PBEsol run on Ge2O8SiSn (Pm, monoclinic), biaxially strained by +1% in the (001) plane finished: direction-averaged hole mass mh (harmonic mean) = 1.356 mₑ, strain energy = 2.077 meV/atom, average in-plane normal stress (+ tensile, − compressive) = 3.603 GPa